DFT results

| Crystal | Method | per-defect segregation energy [eV] | GB energy [J/m^2] | Grain boundary excess volume [Å] |
|---|---|---|---|---|
| Σ19(331) grain boundary in Cu (structure 2) with O at interstitial site 1 | PET-MAD (a learned potential) | -0.88 | 0.59 | 0.409 |